crystal	symmetry	system	theory	remark	result
Sc5Ag4Al(110) surface	P4/mmm	4.8 Å thick	HSE06	-	calculated energy band gap 0.00 eV
hexagonal delafossite YCuO2	-	Si substituting for Cu (Si(Cu)), dopant: Si, 12.5%	EV93	-	cell spin magnetic moment 0.999 μB; largest single-site spin moment (m_max) 0.104 μB
Ba2Sr3Au2O8	Fmm2	-	r2SCAN	-	reciprocal of the direction-averaged inverse hole effective mass 1.522 m₀; mixing energy relative to Ba5Au2O8 and Sr5Au2O8 in the I4/mmm structure -0.745 meV atom⁻¹
Hf8Ga2C3N3	P-3m1	neutral Hf monovacancy (V(Hf)) (next to 3 N), 48 atoms per supercell	PBEsol	-	density of states N(E) averaged over approximately E_F ± 0.4 eV 0.260 states/eV per atom
TaFeIrAl	I-4m2	Zn substituting for Al, 1 in 8	PBEsol	-	density of states N(E) averaged over approximately E_F ± 0.4 eV 0.417 states/eV per atom; cell spin magnetic moment 0.000 μB; largest single-site spin moment (m_max) 1.293 μB
MgBi2F12	P-1	nanosheet, 2 monolayers	HSE12s	-	electron affinity 7.47 eV
PtPdTe2Se2(010) surface	Pc	6.5 Å thick	r2SCAN	-	surface energy 0.16 J/m^2
Ni2CuIn2	-	slab cut parallel to the (11-20) plane, thickness: approx. 8 Å, indexing: ordered cell	HSE06	-	calculated energy band gap 0.00 eV
ZrNb2MoS8	P3m1	Bi substituting for Nb (Bi(Nb)) (site 1 of 2), site fraction 1/6	rVV10	-	lattice constant a 3.442 Å; c 24.64 Å; average nearest-neighbor distance at the 6-coordinate dopant site 2.808 Å; lattice volume change on a per-atom basis 3.049 %
Rh7Pt	Fm-3m	Cu substituting for Pt, 1 in 4	PET-OMat-S (machine-learned potential)	-	ΔE_sub 0.49 eV
elpasolite Rb2NaErF6	-	Lu substituting for Er (Lu(Er)), site fraction 1/4	r2SCAN	-	cell spin magnetic moment 9 μB; largest single-site spin moment (m_max) 2.874 μB
RuIr	I4_1/amd	-	PBEsol	-	density of states N(E) averaged over approximately E_F ± 0.4 eV 0.931 states/eV per atom
La3TlC	Pm-3m	neutral C monovacancy (V(C)), 35-atom cell, chemical potentials of the pure elements	r2SCAN	-	defect formation enthalpy ΔH_f 0.14 eV
LaScNi2Si2	-	slab cut parallel to the (11-20) plane, about 8 Å thick, orientation given in the ordered crystal's axes, with lutetium in place of the outermost lanthanum	mBEEF	-	work function 4.25 eV
CaAuIn2	Cmcm	(001) surface, 11.3 Å film	r2SCAN	-	surface energy 1.00 J/m^2
IrCoNiAl3	Amm2	neutral Co monovacancy (V(Co)), 24-atom cell, chemical potentials of the pure elements	PBEsol	-	defect formation enthalpy ΔH_f 0.73 eV
V3C2Si	P63/mmc	neutral C vacancy, 48-atom cell	PBEsol	-	density of states N(E) averaged over approximately E_F ± 0.4 eV 0.648 states/eV per atom
Mg2AgAlSe4(100) surface	I-42m	8.9 Å thick	r2SCAN	-	ionization energy 6.12 eV
BaCu6SeTe6	P2	Sb substituting for Te (Sb(Te)) (site 2 of 4), site fraction 1/12	HSE06	-	calculated energy gap between occupied and unoccupied states 0.000 eV
Cu2GeTe3	-	slab cut parallel to the (010) plane, thickness ~13 Å, S replacing the outermost Te atoms	PBEsol	-	average distance from each atom to its closest neighbor 2.392 Å; thickness between the outermost atoms 9.639 Å; minimum distance d_min from a substitution site to any atom in the rest of the slab 2.238 Å
BaLaAu4	-	slab cut parallel to the (11-20) plane, about 7 Å thick, orientation given in the ordered crystal's axes, with copper in place of the outermost gold	AM05	-	density of states N(E) averaged over approximately E_F ± 0.2 eV 0.568 states/eV per atom
Y3PdNiCuAl3	P3	neutral native Ni interstitial (Ni(i)), 27 atoms per supercell	vdW-DF-cx	-	density of states N(E) averaged over approximately E_F ± 0.4 eV 0.653 states/eV per atom
Al5P4As(010) surface	Cm	3.9 Å thick	HISS	-	calculated energy band gap 3.30 eV
BaSr2Zn	C2/m	Cd substituting for Zn, 1 in 8	r2SCAN	-	density of states N(E) averaged over approximately E_F ± 0.4 eV 0.970 states/eV per atom
Sb12Se2Te21	P1	near configuration	rVV10	-	shortest Se···Se pair distance d_min 4.778 Å
Ag2HgGeSSe3	Cm	Ga substituting for Ge, 1 in 4	r²SCAN+rVV10+SOC	doubtful: it includes the strain energy of another functional's geometry	ΔE_sub -0.53 eV
Zr2NbIn	P4/mmm	-	PBEsol	-	volume per atom 20.6 Å3/atom
Li4Mg2Sn2SeS7	P1	-	SevenNet-0 (machine-learned potential)	-	transverse acoustic velocity v_T in polycrystalline form 2.283 km s⁻¹; elastic-constant Debye temperature T_D 265.9 K
Ag3SbO4	P4122	-	HSE06	doubtful: two programs disagree under PBEsol	enthalpy of formation -0.64 eV per atom
Cd4HgSe2Te3	Cm	As substituting for Te (As(Te)) (site 2 of 3), site fraction 1/9	PBEsol	doubtful	cell spin magnetic moment 0.283 μB; largest single-site spin moment (m_max) 0.037 μB
CuPN2	I-42d	Ge substituting for N (Ge(N)), site fraction 1/16	HSE06	-	ΔE_sub 4.94 eV
RuFeIr3	-	slab cut parallel to the (001) plane, about 10 Å thick, orientation given in the ordered crystal's axes, with platinum in place of the outermost iridium	vdW-DF-C09	-	density of states N(E) averaged over approximately E_F ± 0.2 eV 1.207 states/eV per atom; spin polarization near E_F 9.74 %; largest single-site spin moment (m_max) 1.960 μB